{"compound": "gas-phase reaction HfCpCl3 + B(OH)(OSiH3)2 → Hf(OB(OSiH3)2)Cl3 + CpH", "system": "second reactant: a molecular model of boron's hydroxyl; surface modeled: silica", "method": "r2SCAN-D4//ωB97X-D3(BJ)", "remark": "not checked against measurements; the new group bends back onto the metal, which a surface may not allow", "molar reaction enthalpy Δ_rH at T = 298 K [kJ/mol]": 13.3}
{"compound": "the gas-phase abstraction Ni(dmap)2 + CH3 → Ni(CH3N(CH3)CH2C(CH3)O)(dmap) + CH4", "system": "dmap: 1-dimethylamino-2-propoxide", "method": "PW6B95-D3(BJ)//ωB97X-D3(BJ)", "remark": "the same calculation in ωB97M-V missed its lab check on transition metals' reaction enthalpies", "molar reaction enthalpy Δ_rH at T = 298 K [kJ/mol]": -110.5}
{"compound": "metathesis reaction ZrHCl₃ + AlH₃ → ZrH₂Cl₂ + AlH₂Cl in the gas phase", "method": "PBE0-D3(BJ)//ωB97X-D3(BJ)", "remark": "not checked against measurements", "molar reaction enthalpy Δ_rH at T = 298 K [kJ/mol]": 50.1}
{"compound": "SiH₃N(CH₃)₂ + PH₃ → CH₃N(CH₃)SiH₂PH₂ + H₂ (gas-phase protonolysis)", "method": "PW6B95-D3(BJ)//ωB97X-D3(BJ)", "molar reaction enthalpy Δ_rH at T = 298 K [kJ/mol]": -14.1}
{"compound": "the gas-phase ligand exchange Ta(N(CH3)2)5 + SiH2Cl2 → TaH(N(CH3)2)4 + SiHCl2N(CH3)2", "method": "PW6B95-D3(BJ)//ωB97X-D3(BJ)", "remark": "not checked against measurements", "molar reaction enthalpy Δ_rH at T = 298 K [kJ/mol]": -5.5}
{"compound": "the gas-phase ligand exchange BBr2CH2CH3 + Zn(C2H5)2 → BBr(CH2CH3)2 + Zn(C2H5)Br", "method": "PW6B95-D3(BJ)//ωB97X-D3(BJ)", "remark": "not checked against measurements", "molar reaction enthalpy Δ_rH at T = 298 K [kJ/mol]": -121.3}
{"compound": "the gas-phase protolysis Sn(CH3)4 + HCl → Sn(CH3)3Cl + CH4", "method": "PW6B95-D3(BJ)//ωB97X-D3(BJ)", "molar reaction enthalpy Δ_rH at T = 298 K [kJ/mol]": -135.9}
{"compound": "GeH₄ + (CH₃)₂NNH₂ → GeH₃NHN(CH₃)₂ + H₂ (gas-phase protonolysis)", "method": "r2SCAN-D4//ωB97X-D3(BJ)", "molar reaction enthalpy Δ_rH at T = 298 K [kJ/mol]": 7.9}
{"compound": "the gas-phase reaction HfCl4 + SiH3OSiOSiH3 → Hf(SiCl(OSiH3)2)Cl3", "system": "second reactant: a molecular model of a twofold Si, which is a silylene; surface modeled: silica", "method": "r2SCAN-D4//ωB97X-D3(BJ)", "remark": "not checked against measurements; the new group bends back onto the metal, which a surface may not allow", "molar reaction enthalpy Δ_rH at T = 298 K [kJ/mol]": -57.6}
{"compound": "gas-phase abstraction Si(CH3)3(N(CH3)2) + NH2 → Si(CH2)(CH3)2(N(CH3)2) + NH3", "method": "r2SCAN-D4//ωB97X-D3(BJ)", "molar reaction enthalpy Δ_rH at T = 298 K [kJ/mol]": -26.8}
{"compound": "the gas-phase silylation Hf(N(CH3)2)4 + SiHCl3 → Hf(N(CH3)2)3(SiCl3) + HN(CH3)2", "method": "PW6B95-D3(BJ)//ωB97X-D3(BJ)", "remark": "not checked against measurements", "molar reaction enthalpy Δ_rH at T = 298 K [kJ/mol]": 34.6}
{"compound": "the gas-phase protolysis Pt(MeCp)(CH3)3 + CH3CH2OH → Pt(CH3CH2O)(CH3)3 + MeCpH", "system": "MeCpH: 1-methylcyclopentadiene", "method": "PBE0-D3(BJ)//ωB97X-D3(BJ)", "remark": "the same calculation in ωB97M-V missed its lab check on transition metals' reaction enthalpies", "molar reaction enthalpy Δ_rH at T = 298 K [kJ/mol]": 144.5}
{"compound": "the gas-phase ligand exchange RuF5 + SiH(CH3)3 → RuHF4 + SiF(CH3)3", "method": "PBE0-D3(BJ)//ωB97X-D3(BJ)", "remark": "not checked against measurements", "molar reaction enthalpy Δ_rH at T = 298 K [kJ/mol]": -234.4}
{"compound": "ligand-exchange reaction Cu(iPr-AMD) + TiCl₄ → CuCl + Ti(iPr-AMD)Cl₃ in the gas phase", "system": "iPr-amd: N,N'-diisopropylacetamidinate", "method": "PBE0-D3(BJ)//ωB97X-D3(BJ)", "remark": "not checked against measurements", "molar reaction enthalpy Δ_rH at T = 298 K [kJ/mol]": -77.7}
{"compound": "Ta(OH)Br₄ + H₂O → Ta(OH)₂Br₃ + HBr (gas-phase protonolysis)", "method": "r2SCAN-D4//ωB97X-D3(BJ)", "remark": "the same calculation in ωB97M-V missed its lab check on transition metals' reaction enthalpies", "molar reaction enthalpy Δ_rH at T = 298 K [kJ/mol]": -12.7}
{"compound": "gas-phase abstraction Mo((CH3)3CN)2(N(CH3)2)2 + OH → Mo(CH3C(CH2)(CH3)N)((CH3)3CN)(N(CH3)2)2 + H2O", "method": "r2SCAN-D4//ωB97X-D3(BJ)", "remark": "the same calculation in ωB97M-V missed its lab check on transition metals' reaction enthalpies; a species has a lower, rearranged form", "molar reaction enthalpy Δ_rH at T = 298 K [kJ/mol]": -70.9}
{"compound": "Nb(CH₃O)₅ + N₂H₄ → Nb(NH₂NH)(CH₃O)₄ + CH₃OH (gas-phase protonolysis)", "method": "PW6B95-D3(BJ)//ωB97X-D3(BJ)", "remark": "the same calculation in ωB97M-V missed its lab check on transition metals' reaction enthalpies", "molar reaction enthalpy Δ_rH at T = 298 K [kJ/mol]": 25.0}
{"compound": "gas-phase abstraction step Al(CH₃CH(CH₃)O)(CH₃)₂ + CF₃ → Al(CH₃C(CH₃)O)(CH₃)₂ + CHF₃", "method": "PW6B95-D3(BJ)//ωB97X-D3(BJ)", "molar reaction enthalpy Δ_rH at T = 298 K [kJ/mol]": -59.8}
{"compound": "gas-phase protolysis Cu(acac)2 + CH3CH(CH3)OH → Cu(CH3CH(CH3)O)(acac) + Hacac", "system": "Hacac: acetylacetone (enol), acac: acetylacetonate", "method": "r2SCAN-D4//ωB97X-D3(BJ)", "remark": "the same calculation in ωB97M-V missed its lab check on transition metals' reaction enthalpies", "molar reaction enthalpy Δ_rH at T = 298 K [kJ/mol]": 89.6}
{"compound": "the gas-phase ligand exchange W(CH3)6 + Zn(C2H5)2 → W(C2H5)(CH3)5 + Zn(C2H5)(CH3)", "method": "ωB97M-V//ωB97X-D3(BJ)", "remark": "not checked against measurements", "molar reaction enthalpy Δ_rH at T = 298 K [kJ/mol]": -20.9, "Gibbs free energy change for the reaction at 100 °C and 1 bar [kJ/mol]": -15.4, "Gibbs free energy change for the reaction at 200 °C and 1 bar [kJ/mol]": -14.5, "Gibbs free energy change for the reaction at 300 °C and 1 bar [kJ/mol]": -13.6, "Gibbs free energy change for the reaction at 400 °C and 1 bar [kJ/mol]": -12.9}
{"compound": "gas-phase ligand exchange MgCp2 + Al(CH3)3 → Mg(CH3)Cp + Al(CH3)2Cp", "method": "CCSD(T)//ωB97X-D3(BJ)", "remark": "not checked against measurements", "molar reaction enthalpy Δ_rH at T = 298 K [kJ/mol]": 95.3}
{"compound": "Si(CH₂)(CH₃)₃ + H₂ abstraction channel of the gas-phase H + Si(CH₃)₄ reaction", "method": "PW6B95-D3(BJ)//ωB97X-D3(BJ)", "molar reaction enthalpy Δ_rH at T = 298 K [kJ/mol]": -9.1}
{"compound": "the gas-phase oxidative addition Rh(C2H4)(acac) + N2H4 → Rh(C2H4)(acac)(NH2)2", "system": "acac: acetylacetonate", "method": "ωB97M-V//ωB97X-D3(BJ)", "remark": "this method missed its lab check on transition metals' reaction enthalpies", "molar reaction enthalpy Δ_rH at T = 298 K [kJ/mol]": -97.2, "Gibbs free energy change for the reaction at 100 °C and 1 bar [kJ/mol]": -33.8, "Gibbs free energy change for the reaction at 200 °C and 1 bar [kJ/mol]": -17.0, "Gibbs free energy change for the reaction at 300 °C and 1 bar [kJ/mol]": -0.4, "Gibbs free energy change for the reaction at 400 °C and 1 bar [kJ/mol]": 15.8}
{"compound": "Sc(CH₃O)₂Br + CH₃OH → Sc(CH₃O)₃ + HBr (gas-phase protonolysis)", "method": "CCSD(T)//ωB97X-D3(BJ)", "remark": "the same calculation in ωB97M-V missed its lab check on transition metals' reaction enthalpies", "molar reaction enthalpy Δ_rH at T = 298 K [kJ/mol]": 47.0}